Q: What does HSE03 give for MnFe<sub>2</sub>Co<sub>3</sub> in P4/mmm (remark: without LO-TO splitting)?
A: The highest zone-center phonon is 306 cm-1.

Task: estimate the PET-OMat-S (machine-learned potential) result for Mg<sub>2</sub>ZnNi in P4/mmm.
Answer: bulk modulus 70 GPa

Task: estimate the HSE result for Sc2AgIn in Fm-3m.
Answer: lowest optical phonon at the zone centre (negative if imaginary) 75.12 cm⁻¹

Task: estimate the r²SCAN0 result for Y2CN2O2 in P-3m1.
Answer: calculated smallest direct gap 6.114 eV

Task: estimate the r²SCAN result for KMgCuS2 in P2/c (at 3 GPa).
Answer: lattice constant a 7.243 Å, lattice constant b 5.390 Å, lattice constant c 5.951 Å, density 2.999 g/cm³, mean distance to the nearest neighbour 2.404 Å and shortest distance from Mg to its first shell of neighbours 2.441 Å

Q: What does HSE give for Cu<sub>2</sub>GeSeTe<sub>2</sub> in Cmc2<sub>1</sub>?
A: The calculated band gap is 0.4 eV.

Q: What does AM05 give for Mg<sub>3</sub>Se<sub>2</sub>Te in Imm2?
A: The formation energy is -1.1 eV/atom.

Q: What does r²SCAN give for Mg<sub>2</sub>Y<sub>2</sub>LuIn in P-3m1 ((0001) in-plane biaxial strain of -0.75%)?
A: The lowest optical phonon at the zone centre (negative if imaginary) is 77.47 cm⁻¹.